Task: estimate the transition-state theory on HSE06-D3(BJ)//r²SCAN+rVV10 (no better than guessing on published processes) result for the initial uptake of tetrakis(dimethylamido)hafnium after the inhibitor butanethiol (100 Pa; a layer with a one-molecule gap in each cell wherever it stays) on amorphous WO3 surface (4.1 OH nm⁻²) representing the native oxide on W compared with the amorphous HfO2 surface (6.7 OH nm⁻²) (p_precursor = 10 Pa) (remark: r2SCAN+rVV10 missed its lab check on sticking probabilities; first steps on ideal surfaces, not a film's selectivity; one patch of a glass that a learned potential made; this approach missed its lab check on selectivity; uptake on HfO2 is rough; uptake on oxidised W is rough).
Answer: decimal log of the ratio of uptake rates on oxidized W and on HfO2 at 150 °C 0.0 and decimal log of the ratio of uptake rates on oxidized W and on HfO2 at 250 °C 0.2